DFT results

[r2SCAN shifted to the HSE06 gap] Ca₂OsN₄ (P2₁): n at 589 nm along the indicatrix axis 11° from the crystallographic c axis = 2.59, refractive index at 589 nm for light polarized along b = 2.61, n (λ = 589 nm, E at 28° to a) = 2.64